Computed values

crystal; symmetry; system; theory; remark; result
ClF3 on the 0.25 ML fcc-O (2×2) precovered Ir(111) surface; -; molecular adsorbate, areal density 0.98 nm⁻²; r²SCAN+rVV10; "partly dissociated, with a bond stretched by over 18%; at best metastable, as a reacted form is lower in r2SCAN+rVV10"; "surface preparation energy (distortion to the adsorption geometry) 0.19 eV; adsorbate deformation energy 1.01 eV; interaction energy of the strained adsorbate and surface in the distortion/interaction analysis -2.15 eV; adsorption energy contribution from nonlocal vdW correlation -0.30 eV; change in zero-point energy upon adsorption 0.00 eV; harmonic wavenumber of the highest-frequency adsorbate mode 638 cm⁻¹"
vacancy-compensated Ca-doped Pca2₁ HfO2, Ca on 3.12% of cation sites and vacancies on 1.56% of O sites; -; film constrained in plane to the (111) net of the polar phase, biaxially strained by -2%, own lowest-energy orientation, alloy modeled by one Hf31CaO63 SQS; r²SCAN+rVV10; not checked against measurements; relative energy with respect to the ferroelectric Pca2_1 film 0.0 meV per formula unit
aqueous GeH(GeH3)F–H + H2O reaction (Ge–H cleavage, germanium cluster model); -; 3 additional explicit water molecules, pure water, direct pathway without an adduct, not the lowest path found; PBE0-D3(BJ)/SMD//B3LYP-D4; "this method missed its lab check; ωB97M-V's barriers for Ge and SiGe are far above those from measured etch rates"; activation free energy at 25 °C (largest rise from the reactants or any earlier minimum) 134.2 kJ/mol
Si2H6 on hydroxylated rutile SnO2(110) (4.7 terminal OH, 4.7 bridging OH per nm²); -; molecular adsorbate, areal density 0.78 nm⁻²; rev-vdW-DF2//r²SCAN+rVV10; "not checked against measurements; depends on the slab's thickness; at best metastable, as a reacted form is lower in r2SCAN+rVV10"; E_ads (negative for stable adsorption) -0.34 eV
(110) CuI surface; -; reaction Cu* + I* + HNMe2(g) → Cu(NMe2)* + HI(g) at a top Cu atom (originally bonded to 3 I), A = 1.52 nm² per surface cell; r²SCAN+rVV10; "not checked against measurements; includes a rearrangement of the surface"; reaction energy of the ligand's uptake 1.44 eV
a-In-Zn-O (cation ratio In:Zn = 2:1); -; O atom (neighbours Zn at 2.00 Å (which has 4 O), Zn at 2.02 Å (5 O), In at 2.11 Å (6 O), In at 2.19 Å (6 O)), non-defective cell, melt-quench realization 1; HSE06 ΔSCF on r²SCAN geometries; "not checked against measurements; a learned potential made the glass"; O 1s XPS binding energy shift vs. the mean over O atoms in the defect-free film -0.13 eV
the gas-phase dissociative ionization e⁻ + RuCp(dmpd) → Ru(dmpd)⁺ + Cp + 2 e⁻; -; dmpd: 2,4-dimethylpentadienyl; PBE0-D3(BJ)//ωB97X-D3(BJ); not checked against measurements; 0 K thermochemical limit for the reaction 10.80 eV
gaseous SnCl3(NMe2)⁺; -; doublet, cation of: trichloro(dimethylamido)tin; ωB97X-D3(BJ); -; "central atom–ligand distance d(Sn–Cl) 2.250 Å; Sn-N internuclear distance 2.139 Å; smallest chlorine–tin–chlorine angle 115 °; ∠(Cl–Sn–Cl)_max 116 °; smallest angle between Sn–Cl and Sn–N bonds at the same Sn atom 101 °; maximum Cl–Sn–N valence angle 103 °"
diamond cubic Si; Fd-3m; In_{Si}–Zn_{Si} center, charge 0, spin 1/2, about Cs symmetry, nucleus: Si with 1 Zn at 2.32 Å and 3 Si at 2.33 to 2.36 Å, 4.07 Å from the atom with the most spin; HSE06 hybrid DFT; the cell is far too small for this state; "net unpaired spin inside the atomic Voronoi polyhedron 0.001 electrons; spin-up minus spin-down s occupation in the atom's PAW sphere -0.001 electrons; d-orbital spin population in the atom's PAW sphere 0.001 electrons"
Fe; Im-3m; bound vacancy–carbon pair, ferromagnetic state, C–Fe coordination number 5; r²SCAN on rescaled RPBE geometries; "not checked against measurements; this functional tends to overestimate metals' moments"; "binding energy of interstitial carbon to the vacancy excluding ZPE (positive for attraction) 0.27 eV; E_bind of the C interstitial to the vacancy (positive if bound, ZPVE calculated with RPBE) 0.29 eV"
amorphous multicomponent oxide with In, Ga and Zn cations in a mole ratio of 2:2:1; -; "O atom (bonded to 2 In and 1 Ga; to 1 In, 1 Ga and 1 Zn without the defect; 3.09 Å from the defect) at interstitial H (charge -1; as a hydroxyl; nearest metals Zn at 2.5 Å, In at 2.7 Å, In at 2.8 Å, Ga at 2.9 Å and Zn at 2.9 Å)"; r2SCAN meta-GGA; "such values missed their lab check; a learned potential made the glass; it may ionize in a larger cell; metals trap two of the electrons, and in HSE06 such forms are almost never as stable as charge +1; includes a lasting rearrangement of the glass; the sign means little, as η is near 1"; "C_Q(¹⁷O) -3.26 MHz; η (EFG) 0.95"
clean m-ZrO2(-111); -; recoil ejection of O from the surface, one trajectory with 10.6 eV imparted along the outward normal to the topmost atom, O, held to the surface by 2 O-Zr bonds, 1.33 nm² surface cell at 0 K; r²SCAN molecular dynamics; -; "outward normal displacement of O at t = 56.7 fs 3.54 Å; outward normal displacement of O at t = 69.41 fs 4.02 Å"